Computed values

## InGaZnO₄ (amorphous), Ga atom (bonded to 4 O; 2.88 Å from the defect) at interstitial H (charge -1; as H on metal; nearest metals In at 1.8 Å, Zn at 2.0 Å, Ga at 2.9 Å, Ga at 3.0 Å and Ga at 3.2 Å)
r2SCAN results
remark: not checked against measurements; a learned potential made the glass; usually not the lowest form at this charge; includes a lasting rearrangement of the glass; without the cell's charged background, about 0.2 eV higher per unit of positive charge; with the core hole its sign may differ
initial-state contribution to the Ga 1s binding energy shift from the average over Ga atoms in the defect-free film: -0.24 eV
Ga 1s binding energy shift in the initial-state approximation, relative to the same atom without the defect: 0.04 eV